Computed values

clean In0.5Ga0.5As(110), surface Ga atom (bonded to 3 As, and to As of the adsorbate; 0.6 Å below the adsorbate-free surface's top heavy atom) beside intact adsorbed AsH3, coverage 0.69 per nm² by r2SCAN on r2SCAN+rVV10 geometries (remark: the alloy is an ordered stand-in) → Q_Bader of Ga (ground state) 0.68 e, Ga Bader charge (core-hole state, incl. hole charge) 0.59 e